First-principles data

Calculations on BiFeO4 in I41md (temperature: 300, mass of: Bi, mass: 55.8) with Boltzmann equation in r2SCAN+U, with Bi's mass set to 55.8 (remark: without scattering by spins) yield a b-axis lattice thermal conductivity κ_l at T = 300 K from Boltzmann transport theory in r2SCAN+U, with one element assigned a different mass of 12.29 W m-1 K-1 and a c-axis lattice thermal conductivity at 300 K from the Boltzmann transport equation in r2SCAN+U with the atomic mass of one element modified of 16.41 W m-1 K-1. With r2SCAN, we obtain for U2RuGa8 in P4/mmm a spectral bandwidth of optical hyperbolicity of 0.00 eV, a chroma of 1, a lightness in CIE L*a*b* colour space of 78.9, a colour coordinate a* of 1, a CIELAB yellow-blue coordinate b* of 0.0 and a minimum principal-axis plasma energy ħω_p,min of 2.45 eV.